Calculated properties

W3TiN4 in Pm; DFT (r2SCAN) (remark: doubtful); phonon-limited resistivity at 300 K: 109 μΩ cm
SrY₂P in R3̄m, #166; DFT (r2SCAN); phonon-limited resistivity at 300 K: 76 μΩ cm
ZrPd₅As in P4/mmm, #123; DFT (PBEsol); phonon-limited resistivity at 300 K: 28 μΩ cm
TiCd2Sn in P4/mmm; DFT (PBEsol); phonon-limited resistivity at 300 K: 15 μΩ cm
Ta2WTi3 in Amm2, on the lattice of Ta2WMo3; DFT (PBEsol); phonon-limited resistivity at 300 K: 46 μΩ cm
TaW₂ in Cmmm, #65; DFT (PBEsol); phonon-limited resistivity at 300 K: 4 μΩ cm
Ru₇Al in Fmm2, #42; DFT (r2SCAN); phonon-limited resistivity at 300 K: 35 μΩ cm
RuPt₂Au in P4/mmm, #123; DFT (r2SCAN); phonon-limited resistivity at 300 K: 16 μΩ cm
HfTaN in P3m1; DFT (r2SCAN); phonon-limited resistivity at 300 K: 21 μΩ cm
W₄Nb₃ in R3̄m, #166; DFT (r2SCAN); phonon-limited resistivity at 300 K: 5 μΩ cm
Ti₃MoSi₂ in Cmmm, #65; DFT (r2SCAN); phonon-limited resistivity at 300 K: 56 μΩ cm
PtAuIn₂ in P3̄m1, #164; DFT (r2SCAN); phonon-limited resistivity at 300 K: 8 μΩ cm
MgHfNiZn in F-43m; DFT (r2SCAN); phonon-limited resistivity at 300 K: 27 μΩ cm
Ti3WCN in Imm2; DFT (r2SCAN); phonon-limited resistivity at 300 K: 39 μΩ cm
TaNbSiGe in Pmm2, #25; DFT (PBEsol); phonon-limited resistivity at 300 K: 16 μΩ cm
ZrZn₂Sb in I4̄m2, #119; DFT (r2SCAN); phonon-limited resistivity at 300 K: 27 μΩ cm